Calculated properties

formula  case  theory  remark  result
the bcc Mo(110) / 12.5 S atoms per nm² / bcc Mo(110) junction  listed from the bottom up, close-packed rows parallel  RPBE  the same calculation in r2SCAN missed its lab check; an idealized interface; a small or negative work is unsure  work of separation (at the weakest cut) 0.11 J/m²
[001]-axis Σ17 (530) STGB in Si (A4, diamond structure)  -  DFT-r2SCAN  not checked against measurements  work of separation 2.62 J/m²
the (1 1 -2 11)[1-100] symmetric tilt grain boundary in hcp Ru  -  DFT-PBEsol  not checked against measurements  work of separation 4.65 J/m²
(871)[-111] symmetric tilt CSL boundary (Σ = 57) in BCC W  -  DFT-PBEsol  not checked against measurements  work of separation 5.46 J/m²
Σ3 (55-4)/(-1-18) [1-10] asymmetric tilt GB in bcc Nb  -  DFT-PBEsol  not checked against measurements  work of separation 4.70 J/m²
bcc Mo(110) / 3.5 O atoms per nm² / bcc W(110) junction  listed from the bottom up, strained by up to 0.3%, close-packed rows parallel  RPBE  the same calculation in r2SCAN missed its lab check; an idealized interface  work of separation (at the weakest cut) 3.86 J/m²
CsCl-type RuAl with a Σ3 (552)/(112)[1-10] asymmetric tilt grain boundary  -  DFT-r2SCAN  not checked against measurements  work of separation 3.96 J/m²
[1-210] symmetric tilt grain boundary with (20-25) boundary plane in hcp Os  -  DFT-PBEsol  not checked against measurements; a lower structure may exist; the cut leaves faces that lie above the crystal's plain ones; may depend on the cell's size  work of separation 6.60 J/m²
SnO2 (rutile) (302)[010] STGB  -  DFT-PBEsol  not checked against measurements; a lower structure may exist  work of separation 1.55 J/m²
[1-210] symmetric tilt grain boundary with (10-11) boundary plane in hcp Hf  -  DFT-PBEsol  not checked against measurements  work of separation 3.72 J/m²
Σ29 (520)[001] symmetric tilt grain boundary in fluorite NiSi2  -  RPBE  not checked against measurements; a lower structure may exist; may depend on the cell's size  work of separation 1.52 J/m²
the Σ9 (221)[1-10] symmetric tilt grain boundary in L12 Al3Sc  -  DFT-r2SCAN  not checked against measurements  work of separation 2.07 J/m²
Σ51 (117)[1-10] symmetric tilt grain boundary in rock-salt TiN  -  DFT-r2SCAN  not checked against measurements  work of separation 1.60 J/m²
Σ17(334)[1-10] STGB in fcc Al  -  DFT-PBEsol  not checked against measurements  work of separation 1.65 J/m²
Σ43 (335)[1-10] symmetric tilt grain boundary in CsCl-type IrAl  -  RPBE  not checked against measurements  work of separation 2.85 J/m²
[1-10]-axis Σ11 (332) symmetric tilt CSL boundary in Au (fcc)  -  DFT-PBEsol  not checked against measurements  work of separation 1.70 J/m²
Σ77 (8-23)[11-2] symmetric tilt grain boundary in CsCl-type NiAl  -  DFT-r2SCAN  not checked against measurements  work of separation 3.71 J/m²
(22-45) twin boundary of TaN in its WC-type structure  -  DFT-PBEsol  not checked against measurements; a lower structure may exist; the cut leaves faces that lie above the crystal's plain ones  work of separation 3.84 J/m²
Σ29 (520)[001] symmetrical tilt grain boundary in face-centered cubic rhodium  -  DFT-PBEsol  not checked against measurements  work of separation 4.28 J/m²
β-Sn (103)[010] symmetric tilt grain boundary  -  RPBE  not checked against measurements; the cut leaves faces that lie above the crystal's plain ones; may depend on the cell's size  work of separation 0.41 J/m²
(30-32) twin boundary of MoP in its WC-type structure  -  RPBE  not checked against measurements  work of separation 2.24 J/m²
C54 TiSi2(001)/TiSi2(001) interface with 6.8 N atoms/nm²  listed from the bottom up, close-packed rows parallel, with a the shortest axis and c the longest  RPBE  the same calculation in r2SCAN missed its lab check; an idealized interface  work of separation (at the weakest cut) 1.70 J/m²
Σ41 (540)[001] symmetric tilt grain boundary in fcc Cu  -  DFT-PBEsol  not checked against measurements; a lower structure may exist; may depend on the cell's size  work of separation 3.40 J/m²
fcc-Ir(111)/C/fcc-Ir(111) with an interfacial C areal density of 3.5 nm⁻²  listed from the bottom up, close-packed rows parallel, the two leads aligned  RPBE  the same calculation in r2SCAN missed its lab check; an idealized interface  work of separation (at the weakest cut) 3.60 J/m²
Σ9 (114)[1-10] symmetric tilt grain boundary in fluorite CoSi2  -  DFT-PBEsol  not checked against measurements; may include another fault beside the boundary; a lower structure may exist  work of separation 3.52 J/m²
Σ15 (5-12)[11-2] symmetric tilt grain boundary in rock-salt MgO  -  DFT-HSE06  not checked against measurements  work of separation 1.62 J/m²
Σ3 (110) twist grain boundary in diamond-cubic C  -  DFT-PBEsol  not checked against measurements  work of separation 7.17 J/m²
the (11-25)[1-100] symmetric tilt grain boundary in hcp Ti  -  DFT-r2SCAN  not checked against measurements; r2SCAN puts another bulk phase lower; a lower structure may exist; the work of separation may be too high; may not be converged; may depend on the cell's size; the boundary is a wide layer  work of separation 3.68 J/m²
[1-210] symmetric tilt grain boundary with (30-31) boundary plane in hcp Zr  -  RPBE  not checked against measurements; a lower structure may exist; the work of separation may be too high; may not be converged; may depend on the cell's size  work of separation 2.72 J/m²
CSL Σ3 symmetric tilt grain boundary on (112), tilt axis [1-10], in fcc Ag  -  RPBE  not checked against measurements; a lower structure may exist; the work of separation may be too high; may depend on the cell's size  work of separation 1.00 J/m²
Σ27 (552)[1-10] symmetric tilt grain boundary in CsCl-type RhAl  -  DFT-r2SCAN  not checked against measurements  work of separation 2.89 J/m²
Σ13 (320)[001] symmetric tilt grain boundary in rock-salt TaC  -  RPBE  not checked against measurements  work of separation 1.99 J/m²